r2SCAN on r2SCAN+rVV10 geometries predicts that a free-standing (100) film of 6 cation layers cut from polar orthorhombic (Pca21) ZrO2 (polar axis c, with 2 × (O replaced by 2 F) on each face per 26 Å² cell) (remark: not checked against measurements) has a surface energy σ (mean of both faces, relative to the crystal and free HF and H2O at 0 K) of -1.24 J m⁻², a ΔE vs. bulk m-phase (P21/c) and free HF and H₂O at 0 K of -281.8 meV per cation, a bulk energy of the parent phase with respect to monoclinic P21/c bulk of 50.0 meV per cation, a reaction energy relative to the bare film per O replaced by 2 F, consuming HF and releasing H₂O (negative if favorable) of -2.204 eV and an absolute value of the vacuum-level discontinuity across the film of 0.00 eV.